According to r2SCAN+rVV10, a single F adatom on bare TiN(100) has a nearest Ti neighbor distance at the minimum-energy binding site of 1.81 angstrom, a height h at the preferred adsorption site, above the top atom of the clean surface of 1.97 angstrom, a Bader charge at the most stable site of -0.69 e and an abs(μ_spin) on the adatom (Hirshfeld, lowest site) of 0.00 μB.

At the GGA-PBEsol level, a single Ru adatom on Ti(0001) with both in-plane lattice constants reduced by 3% (remark: the clean slab's structure differs between functionals) shows a nearest Ti neighbor distance at the minimum-energy binding site of 2.32 angstrom, a height h at the preferred adsorption site, above the top atom of the clean surface of 1.18 angstrom and an abs(μ_spin) on the adatom (Hirshfeld, lowest site) of 0.00 μB.